DFT results

[r2SCAN meta-GGA] La2Ag3Zn4Al [No. 115]: unscreened plasma energy of free electrons = 4.28 eV, least unscreened plasma energy over polarisations = 3.08 eV, lowest plasmon = 11.51 eV, plasmonic quality −ε1/ε2 at 633 nm = 0.50, sunlight absorbed by an opaque piece = 32 %, daylight through a 10 nm film = 32 %
[r2SCAN meta-GGA] Mg2Ni3Ir [No. 194]: unscreened plasma energy of free electrons = 3.40 eV, least unscreened plasma energy over polarisations = 2.33 eV, lowest plasmon = 11.54 eV, plasmonic quality −ε1/ε2 at 633 nm = 0.24, sunlight absorbed by an opaque piece = 36 %, daylight through a 10 nm film = 21 %
[r2SCAN meta-GGA] BaRh6As4 [No. 187]: unscreened plasma energy of free electrons = 3.14 eV, least unscreened plasma energy over polarisations = 3.09 eV, lowest plasmon = 23.17 eV, sunlight absorbed by an opaque piece = 46 %, daylight through a 10 nm film = 19 %, width of hyperbolic range = 0.00 eV
[r2SCAN meta-GGA] YSc3 [No. 194]: unscreened plasma energy of free electrons = 2.63 eV, least unscreened plasma energy over polarisations = 2.14 eV, lowest plasmon = 7.52 eV, sunlight absorbed by an opaque piece = 45 %, daylight through a 10 nm film = 25 %, width of hyperbolic range = 0.00 eV